First-principles data

| formula | case | method | remark | result |
|---|---|---|---|---|
| SnO2 (P42/mnm) with Se on 3.12% of the O sites (1.7×10²¹ cm⁻³) | periodic array of neutral dopants, at the undoped r2SCAN lattice, site symmetry m, no spin-orbit coupling | LAK on r2SCAN geometries | not checked against measurements; another form is close in energy, and other methods may prefer it | theoretical mean energy of the lowest impurity band in the gap above the valence band edge 0.32 eV; theoretical lower edge of the lowest in-gap impurity band relative to the VBM 0.21 eV; theoretical E_top − E_VBM of the lowest in-gap impurity band 0.44 eV; percent occupancy of the lowest impurity band in the forbidden gap 100 %; Se character of the lowest in-gap impurity band 24 %; Se-neighbor fraction of the lowest IB in the gap 10 % |
| orthorhombic Pmc2₁ MgZnO2 with Ge at 2.6×10²¹ cm⁻³ on 12.5% of Zn sites | chemically ordered alloy, neutral supercell dopants, host r2SCAN lattice constants, m site symmetry, SOC neglected | TASK on r2SCAN geometries | not checked against measurements; the host is distorted throughout the cell; another form is close in energy, and other methods may prefer it | theoretical mean energy of the lowest impurity band in the gap above the valence band edge 0.24 eV; theoretical lower edge of the lowest in-gap impurity band relative to the VBM 0.11 eV; theoretical E_top − E_VBM of the lowest in-gap impurity band 0.32 eV; percent occupancy of the lowest impurity band in the forbidden gap 100 %; Ge character of the lowest in-gap impurity band 8 %; Ge-neighbor fraction of the lowest IB in the gap 23 % |